Q: What does hybrid DFT (HSE06) give for the (100) surface of AcHO2 (P21/m) (8.7 Å film)?
A: The theoretical VBM–CBM gap is 4.17 eV.

Q: What does hybrid DFT (HSE06) give for CaCdPH (P63mc)?
A: The theoretical VBM–CBM gap is 1.88 eV.

Q: What does DFT (r2SCAN) give for a (11-20) slab of Sc2TeSe (P-6m2) (9.7 Å film)?
A: The theoretical VBM–CBM gap is 0.00 eV.

Q: What does hybrid DFT (HSE06) give for RhCu3Al6 intermetallic (P3m1)?
A: The theoretical VBM–CBM gap is 0.00 eV.